Calculated properties

bare TiO2 anatase (101) surface, surface Ti atom (bonded to 5 O, and to Cl of the adsorbate; 0.8 Å below the adsorbate-free surface's top heavy atom) beside reacted SiH2Cl2 (split into ClH2Si (on O and Ti) and Cl (on Ti)), surface coverage 0.86 nm⁻²
functional: r2SCAN+rVV10
remark: other products may be lower
shortest bond length Ti-O: 1.82 Å
longest bond length Ti-O: 2.04 Å
bond length Ti-Cl (to the adsorbate): 2.76 Å